Simulation summary

optB88-vdW//rev-vdW-DF2 gives CH2OH on CH2CHCH2-precovered Ir(211) (1.8 CH2CHCH2/nm²) (A = 1.09 nm²) (remark: the same calculation in rev-vdW-DF2 missed its lab check on clean surfaces; an adsorbed state may be short-lived) a change in adsorption energy from the clean surface (positive if weaker) of 0.15 eV.
r²SCAN+rVV10//rev-vdW-DF2 gives N2* on p-cymene-precovered Ru(0001) (0.6 cymene/nm²) (1.59 nm² cell, cymene: p-cymene) (remark: the same calculation in rev-vdW-DF2 missed its lab check on clean surfaces; the clean surface's cell may differ in width) a change in adsorption energy from the clean surface (positive if weaker) of 0.00 eV.
optB88-vdW//rev-vdW-DF2 predicts that CH3OH on N(CH3)2-precovered Mo(110) (4.5 N(CH3)2/nm²) (A = 1.12 nm²) (remark: the same calculation in rev-vdW-DF2 missed its lab check on clean surfaces; it binds differently on the clean surface) has a change in adsorption energy from the clean surface (positive if weaker) of 0.49 eV.